First-principles data

We ran DFT-r2SCAN on cadmium(II) telluride [F4̄3m, cubic] (fully relaxed (001)[100] shear deformation) and found that its shortest Cd-Te distance (among the unstrained crystal's neighbours, at the highest stress) is 2.84 Å and its longest Cd-Te distance (among the unstrained crystal's neighbours, at the highest stress) is 2.92 Å.